| Compound | Case | Theory | Remark | ΔBE(O 1s) relative to the O mean in the defect-free film [eV] |
|---|---|---|---|---|
| amorphous Ga-Zn oxide (Ga:Zn = 1:5) | O atom (neighbours Ga at 1.88 Å (which has 4 O), Zn at 2.01 Å (4 O), Zn at 2.06 Å (4 O), Zn at 2.17 Å (4 O)), defect-free, quenched sample 1 | r²SCAN ΔSCF | not checked against measurements; a learned potential made the glass | -0.01 |